Compound & Case & Method & Remark & Result \\
\hline
aqueous scission of the Si-Si bond in SiF$_{2}$-Si by F⁻ together with NH$_{4}$⁺ on the edge of a 10-atom silicon cage terminated with H, a cluster model of Si (100) & microsolvated by 3 additional H2O, c(preassociated etchant) = 1 mol/L, competing associative path, not the lowest path found & LC-ωPBE-D3(BJ)/SMD//B3LYP-D4 & this method missed its lab check; rough, as a constrained structure stands in for a saddle & Gibbs free energy barrier at 25 °C (largest rise from the reactants or any preceding minimum) 71.9 kJ mol⁻¹ \\
the aqueous cleavage of the Si-C bond of SiF3-C≡CH (a cluster model of a low-k film, as made or after a plasma) by OH⁻ & 3 further explicit waters, etchant at 1 mol/L, an alternative to the lowest path found, associative path & ωB97M-V/SMD//B3LYP-D4 & this method missed its lab check; rough, as a constrained structure stands in for a saddle & Gibbs free energy barrier at 25 °C (largest rise from the reactants or any preceding minimum) 84.2 kJ mol⁻¹ \\
bond-breaking attack by two HF on the Si–C bond of the low-k SiOCH model cluster Si(OH)F$_{2}$–CH$_{3}$ in water & 3 extra explicit water molecules, etchant 1 M with components pre-complexed, second non-lowest alternative, associative route & ωB97M-V/SMD//B3LYP-D4 & this method missed its lab check & Gibbs free energy barrier at 25 °C (largest rise from the reactants or any preceding minimum) 149.1 kJ mol⁻¹ \\
hydrolytic cleavage of the germanium–silicon bond of the SiGe model compound GeH$_{2}$(OH)-SiH$_{3}$ facilitated by aqueous NH$_{3}$ & 1 M etchant, +3 explicit H2O, direct reaction, no adduct formed & ωB97M-V/C-PCM//B3LYP-D4 & this method missed its lab check; ωB97M-V's barriers for Ge and SiGe are far above those from measured etch rates & Gibbs free energy barrier at 25 °C (largest rise from the reactants or any preceding minimum) 127.2 kJ mol⁻¹; log10 of the Eyring rate constant per bond (s⁻¹) at 25 °C and 1 M etchant -9.5 \\
the aqueous cleavage of the Si-N bond of Si(OH)3-N(SiH3)2 (a cluster model of silicon nitride) by water (helped by acetic acid) & 3 further explicit waters, etchant at 1 mol/L, an alternative to the lowest path found, associative path & ωB97M-V/SMD//B3LYP-D4 & this method missed its lab check; ωB97M-V's Si-N barriers are far below those from measured etch rates & Gibbs free energy barrier at 25 °C (largest rise from the reactants or any preceding minimum) 82.7 kJ mol⁻¹ \\
the aqueous cleavage of the Si-C bond of Si(OH)3-CH3 (a cluster model of a low-k organosilicate) by HF2⁻ & no further explicit waters, etchant at 1 mol/L, associative path & LC-ωPBE-D3(BJ)/SMD//B3LYP-D4 & this method missed its lab check; B3LYP-D4 and ωB97M-V disagree, so the saddle may be misplaced; with so few waters the barrier may be far off & Gibbs free energy barrier at 25 °C (largest rise from the reactants or any preceding minimum) 149.5 kJ mol⁻¹; log10 of the Eyring rate constant per bond (s⁻¹) at 25 °C and 1 M etchant -13.4 \\
Si-N bond breaking by acid hydrolysis (H$_{3}$O⁺ in water, Si3N4 cluster model Si(NHSiH$_{3}$)$_{2}$(NH$_{2}$)-NHSiH$_{3}$) & 3 additional explicit waters, etchant concentration 1 mol/L, associative mechanism, alternative to the lowest-energy path located & ωB97M-V/SMD//B3LYP-D4 & this method missed its lab check; rough, as a constrained structure stands in for a saddle; ωB97M-V's Si-N barriers are far below those from measured etch rates & Gibbs free energy barrier at 25 °C (largest rise from the reactants or any preceding minimum) 32.9 kJ mol⁻¹ \\
aqueous-phase scission of the silicon–oxygen bond in Si(OH)$_{3}$-OSi(OH)$_{2}$F (a molecular model for SiO$_{2}$) by H$_{3}$PO$_{4}$ & 3 additional explicit waters, etchant concentration 1 mol/L, associative mechanism, alternative to the lowest-energy path located & ωB97M-V/C-PCM//B3LYP-D4 & this method missed its lab check & Gibbs free energy barrier at 25 °C (largest rise from the reactants or any preceding minimum) 88.4 kJ mol⁻¹ \\
OH⁻ attack on a SiF$_{3}$-OSiH$_{3}$ cluster representing SiO$_{2}$ with Si–O bond rupture in aqueous medium & microsolvated by 4 extra waters, 1 mol/L etchant, associative route & DLPNO-CCSD(T)/CBS//B3LYP-D4 plus ωB97M-V/SMD solvation & this method missed its lab check & Gibbs free energy barrier at 25 °C (largest rise from the reactants or any preceding minimum) 77.1 kJ mol⁻¹; log10 of the Eyring rate constant per bond (s⁻¹) at 25 °C and 1 M etchant -0.7 \\
aqueous cleavage of the Si-Si bond of SiH-Si at a corner of a ten-atom cage cut from silicon and capped with H, as on a (111) face (a cluster model of silicon) by F⁻ with NH4⁺ & with 3 extra waters treated explicitly, 1 mol L⁻¹ preassembled etchant, direct pathway involving no adduct & PBE0-D3(BJ)/SMD//B3LYP-D4 & this method missed its lab check; rough, as its top isn't a saddle; B3LYP-D4 and ωB97M-V disagree, so the saddle may be misplaced & Gibbs free energy barrier at 25 °C (largest rise from the reactants or any preceding minimum) 122.0 kJ mol⁻¹; log10 of the reaction rate per bond in 1/s from the Eyring equation at 25 °C with the preassociated etchant complex at 1 M -8.6 \\
HF-induced Si–H bond breaking in the silicon model cluster SiH(SiH$_{3}$)$_{2}$–H in water & microsolvated by 4 extra waters, 1 mol/L etchant, associative route & ωB97M-V/C-PCM//B3LYP-D4 & this method missed its lab check & Gibbs free energy barrier at 25 °C (largest rise from the reactants or any preceding minimum) 96.3 kJ mol⁻¹; log10 of the Eyring rate constant per bond (s⁻¹) at 25 °C and 1 M etchant -4.1 \\
the aqueous cleavage of the Si-Cl bond of Si(SiH3)3-Cl (a cluster model of silicon after a halogen's etch) by HF & 6 further explicit waters, etchant at 1 mol/L, associative path & ωB97M-V/C-PCM//B3LYP-D4 & this method missed its lab check; rough, as its top isn't a saddle & Gibbs free energy barrier at 25 °C (largest rise from the reactants or any preceding minimum) 37.6 kJ mol⁻¹; log10 of the Eyring rate constant per bond (s⁻¹) at 25 °C and 1 M etchant 6.2 \\
the aqueous cleavage of the Ge-H bond of Ge(GeH3)3-H (a cluster model of germanium) by water (helped by NH3) & 3 further explicit waters, etchant at 1 mol/L, direct path with no adduct & r2SCAN-D4/SMD//B3LYP-D4 & this method missed its lab check; ωB97M-V's barriers for Ge and SiGe are far above those from measured etch rates & Gibbs free energy barrier at 25 °C (largest rise from the reactants or any preceding minimum) 126.9 kJ mol⁻¹; log10 of the Eyring rate constant per bond (s⁻¹) at 25 °C and 1 M etchant -9.4 \\
aqueous-phase scission of the molybdenum–oxygen bond in MoO$_{2}$(OH)-OMoO$_{2}$OH (a molecular model for MoO$_{3}$) by H$_{3}$PO$_{4}$ & no further explicit solvent waters, etchant at 1 M, metal binds the new group first & r2SCAN-D4/SMD//B3LYP-D4 & this method missed its lab check; the metal has fewer neighbors than in many solids, so may react far more easily than its film; the metal may hold too few waters; ωB97M-V's barriers on metals are below measured ones; forms with a further bridge, which can be much lower, were left out & Gibbs free energy barrier at 25 °C (largest rise from the reactants or any preceding minimum) 35.0 kJ mol⁻¹; log10 of the Eyring rate constant per bond (s⁻¹) at 25 °C and 1 M etchant 6.7 \\
aqueous-phase scission of the silicon–oxygen bond in Si(OH)$_{2}$F-OSi(OH)$_{3}$ (a molecular model for SiO$_{2}$) by HF & etchant at 1 mol/L, no additional explicit waters, associative path & ωB97M-V/C-PCM//B3LYP-D4 & this method missed its lab check & Gibbs free energy barrier at 25 °C (largest rise from the reactants or any preceding minimum) 99.2 kJ mol⁻¹; log10 of the Eyring rate constant per bond (s⁻¹) at 25 °C and 1 M etchant -4.6 \\
reaction of the silicon oxynitride model cluster Si(NH$_{2}$)(OH)$_{2}$-OSiH$_{3}$ with aqueous H$_{2}$PO$_{4}$⁻ to break the Si–O bond & microsolvated by 3 extra waters, 1 mol/L etchant, associative route & r2SCAN-D4/SMD//B3LYP-D4 & this method missed its lab check; probably overstates the barrier, as another protonated group would leave first & Gibbs free energy barrier at 25 °C (largest rise from the reactants or any preceding minimum) 69.9 kJ mol⁻¹; log10 of the Eyring rate constant per bond (s⁻¹) at 25 °C and 1 M etchant 0.5 \\
Si-Si bond cleavage in SiH$_{2}$(SiH$_{3}$)-SiH$_{3}$ (a cluster model of silicon) by HF$_{2}$⁻ in aqueous solution & microsolvated by 4 extra waters, 1 mol/L etchant, associative route & DLPNO-CCSD(T)/CBS//B3LYP-D4 plus ωB97M-V/SMD solvation & this method missed its lab check & Gibbs free energy barrier at 25 °C (largest rise from the reactants or any preceding minimum) 120.4 kJ mol⁻¹; log10 of the Eyring rate constant per bond (s⁻¹) at 25 °C and 1 M etchant -8.3 \\
F⁻ attack on a Si(OSiH$_{3}$)F$_{2}$-OSiH$_{3}$ cluster representing SiO$_{2}$ with Si–O bond rupture in aqueous medium & explicit solvation by 2 further H2O, 1 mol/L etchant, second pathway other than the lowest identified, proceeding associatively & r2SCAN-D4/SMD//B3LYP-D4 & this method missed its lab check; rough, as a constrained structure stands in for a saddle & Gibbs free energy barrier at 25 °C (largest rise from the reactants or any preceding minimum) 51.4 kJ mol⁻¹ \\
H$_{3}$O⁺-driven hydrolytic Si–C bond breaking in aqueous solution for SiF$_{3}$–C$_{2}$H$_{5}$, a cluster model of an unexposed or plasma-treated low-k film & microsolvated by 3 extra waters, 1 mol/L etchant, associative route & ωB97M-V/C-PCM//B3LYP-D4 & this method missed its lab check; probably too high, as the hydronium must stay beside the bond & Gibbs free energy barrier at 25 °C (largest rise from the reactants or any preceding minimum) 196.3 kJ mol⁻¹; log10 of the Eyring rate constant per bond (s⁻¹) at 25 °C and 1 M etchant -21.6 \\
the aqueous cleavage of the Si-Cl bond of Si(SiH3)3-Cl (a cluster model of silicon after a halogen's etch) by F⁻ & 1 further explicit water, etchant at 1 mol/L, associative path & r2SCAN-D4/SMD//B3LYP-D4 & this method missed its lab check; rough, as its top isn't a saddle; with so few waters the barrier may be far off & Gibbs free energy barrier at 25 °C (largest rise from the reactants or any preceding minimum) 21.5 kJ mol⁻¹; log10 of the Eyring rate constant per bond (s⁻¹) at 25 °C and 1 M etchant 9.0 \\
aqueous Si(OSiH$_{3}$)$_{2}$(OH)-OSiH$_{3}$ + H$_{3}$PO$_{4}$ + H$_{3}$O⁺ reaction (Si–O cleavage, SiO$_{2}$ cluster model) & with 3 extra water molecules treated explicitly, 1 mol L⁻¹ preassembled etchant, via an associative pathway & LC-ωPBE-D3(BJ)/SMD//B3LYP-D4 & this method missed its lab check & Gibbs free energy barrier at 25 °C (largest rise from the reactants or any preceding minimum) 74.0 kJ mol⁻¹; log10 of the reaction rate per bond in 1/s from the Eyring equation at 25 °C with the preassociated etchant complex at 1 M -0.2 \\
the aqueous cleavage of the Sc-N bond of Sc(OH)2(H2O)-NHSc(OH)2(H2O) (a cluster model of ScN) by HF2⁻ & 3 further explicit waters, etchant at 1 mol/L, a path on which the metal first binds the new group & r2SCAN-D4/SMD//B3LYP-D4 & this method missed its lab check; the metal has fewer neighbors than in many solids, so may react far more easily than its film; the metal may hold too few waters; ωB97M-V's barriers on metals are below measured ones; forms with a further bridge, which can be much lower, were left out & Gibbs free energy barrier at 25 °C (largest rise from the reactants or any preceding minimum) 33.4 kJ mol⁻¹; log10 of the Eyring rate constant per bond (s⁻¹) at 25 °C and 1 M etchant 6.9 \\
OH⁻ attack on a Si(OH)$_{2}$F-OSiH$_{3}$ cluster representing SiO$_{2}$ with Si–O bond rupture in aqueous medium & microsolvated by 6 extra waters, 1 mol/L etchant, associative route & LC-ωPBE-D3(BJ)/SMD//B3LYP-D4 & this method missed its lab check & Gibbs free energy barrier at 25 °C (largest rise from the reactants or any preceding minimum) 57.4 kJ mol⁻¹; log10 of the Eyring rate constant per bond (s⁻¹) at 25 °C and 1 M etchant 2.7 \\
Si–N bond cleavage by aqueous HF$_{2}$⁻ in the silicon nitride cluster model SiF$_{3}$-NHSiH$_{3}$ & 4 additional explicit waters, etchant concentration 1 mol/L, associative mechanism, alternative to the lowest-energy path located & ωB97M-V/C-PCM//B3LYP-D4 & this method missed its lab check; ωB97M-V's Si-N barriers are far below those from measured etch rates & Gibbs free energy barrier at 25 °C (largest rise from the reactants or any preceding minimum) 40.2 kJ mol⁻¹ \\